DFT results

| Compound | Space group | Functional | Cell volume per atom [Å³/atom] |
|---|---|---|---|
| tetragonal AlAg$_{4}$La$_{5}$ | P4/mmm, tetragonal | DFT-r2SCAN | 27.7 |
| tetragonal Sn$_{8}$HgZnPt$_{6}$La$_{4}$ | I$\bar{4}$2m, tetragonal | DFT-PBEsol | 22.6 |